Calculated properties

[RPBE] fluorine diffusion along the Σ=13 (431)[1̄11] symmetric tilt boundary of body-centred cubic W (remark: the same calculation in r2SCAN missed its lab check): F interstitial migration barrier along [1̄11] = 0.59 eV, F interstitial migration barrier along [25̄7] = 2.12 eV
[RPBE] F diffusion along the Σ7 (321)[-111] symmetric tilt grain boundary in bcc Mo (remark: the same calculation in r2SCAN missed its lab check): F interstitial migration barrier along [1̄11] = 0.41 eV, F interstitial migration barrier along [14̄5] = 2.39 eV
[r2SCAN] F diffusion along the coincidence interface of Rh(111) with bcc Ta(110), matched at 6:5 surface cells, rotated by 19.5°, Ta strained by -0.4% and -2.4% (remark: this method missed its lab check; an idealized interface; the defect probably lies lower away from the interface): F interstitial migration barrier along [1̄01] = 0.02 eV, F interstitial migration barrier along [12̄1] = 2.28 eV